First-principles data

VPd₂Cu, thin (110)-oriented layer, thickness ~8 Å, Li replacing the outermost Cu atoms
functional: DFT-HSE06
near-Fermi-level density of states (DOS, window half-width ≈ 0.2 eV): 0.677 states/eV per atom